## HoCrO₄ (holmium chromate) (space group I4₁/a), double counting: following, kelvin: 600
PBEsol+DMFT at 600 K results
remark: 4f levels left out
share of the density of states projected onto magnetic ions at the poorer edge of that gap: 0.00 %

## SrNi(SeO₄)₂ (space group R3̄)
PBEsol+DMFT at 600 K results
share of the density of states projected onto magnetic ions at the poorer edge of that gap: 1 %

## Mo₂O₂BrCl₅ (space group Pc)
PBEsol+DMFT at 600 K results
share of the density of states projected onto magnetic ions at the poorer edge of that gap: 64 %

## CrP2O7 (space group P21), double counting: following, kelvin: 600
PBEsol+DMFT at 600 K results
share of the density of states projected onto magnetic ions at the poorer edge of that gap: 73 %

## Fe₅O₈ (space group Pmna), double counting: following, bands: pbesol, kelvin: 600
PBEsol+DMFT at 600 K results
share of the density of states projected onto magnetic ions at the poorer edge of that gap: 18 %

## GeVO4 (space group P-1)
r2SCAN+DMFT at 600 K results
share of the density of states projected onto magnetic ions at the poorer edge of that gap: 83 %

## Na₂NiScO₄ (space group P1̄), double counting: following, bands: r2scan, kelvin: 600
r2SCAN+DMFT at 600 K results
share of the density of states projected onto magnetic ions at the poorer edge of that gap: 46 %

## K₂Co(SeO₄)₂·2H₂O (space group P1̄)
PBEsol+DMFT at 600 K results
share of the density of states projected onto magnetic ions at the poorer edge of that gap: 25 %

## Ni₂Mo₃O₈ (space group P6₃mc)
r2SCAN+DMFT at 600 K results
share of the density of states projected onto magnetic ions at the poorer edge of that gap: 0.00 %

## BeNiAlO₄ (space group Pnma), double counting: following, bands: pbesol, kelvin: 600
PBEsol+DMFT at 600 K results
share of the density of states projected onto magnetic ions at the poorer edge of that gap: 0.00 %

## Rb₃NiO₂ (space group P4₁2₁2)
PBEsol+DMFT at 600 K results
share of the density of states projected onto magnetic ions at the poorer edge of that gap: 53 %

## KNi₂O₄ (space group P2₁/m), double counting: following, kelvin: 600
PBEsol+DMFT at 600 K results
share of the density of states projected onto magnetic ions at the poorer edge of that gap: 0.00 %

## AgZn₃O₄ (space group P4₂/mmc), double counting: following, bands: r2scan, kelvin: 600
r2SCAN+DMFT at 600 K results
share of the density of states projected onto magnetic ions at the poorer edge of that gap: 0.00 %

## CrTiMoO₆ (space group Cmmm)
PBEsol+DMFT at 600 K results
share of the density of states projected onto magnetic ions at the poorer edge of that gap: 0.00 %

## O'3-NaNiO2 (space group C2/m), double counting: following, bands: r2scan, kelvin: 600
r2SCAN+DMFT at 600 K results
share of the density of states projected onto magnetic ions at the poorer edge of that gap: 54 %

## Ca₃ZnCoO₆ (space group C2/c)
PBEsol+DMFT at 600 K results
share of the density of states projected onto magnetic ions at the poorer edge of that gap: 68 %